Computed values

At the r²SCAN level, Sr2TaNO3 in Cmcm, No. 63 (remark: doubtful: two programs disagree under PBEsol) shows a static dielectric constant of 89.
According to GGA-PBEsol, MgCd2ZnSe4 in Amm2, No. 38 (remark: doubtful) has a static dielectric constant of 10.